Calculations on GeHHf2 [I4/mcm, tetragonal] with DFT (r2SCAN) yield a net magnetic moment μ of 0.00 μ_B/atom. Calculations on Co9In2Ga8 [I4/mmm] with DFT (r2SCAN) yield a net magnetic moment μ of 0.02 μ_B/atom. With DFT (r2SCAN), we obtain for Ce2O6Zr [P-3m1, trigonal] an average volume per atom of 12.6 Å^3/atom. Calculations on F4LaTl [I41/amd, tetragonal] with r2SCAN+rVV10 yield a net magnetic moment μ of 0.00 μ_B/atom.